Computed values

At the LAK on r2SCAN geometries level, an O atom (bonded to 1 In and 2 Ga; 2.73 Å from the defect) at interstitial H (charge -1; as a hydroxyl; nearest metals In at 2.6 Å, Zn at 2.6 Å, Ga at 3.0 Å, Ga at 3.0 Å and Ga at 3.1 Å) in amorphous InGaZnO4 of low density (5.24 g/cm³) (remark: such values missed their lab check; a learned potential made the glass; metals trap two of the electrons, and in HSE06 such forms are almost never as stable as charge +1) shows a ¹⁷O quadrupolar coupling constant C_Q of 4.19 MHz.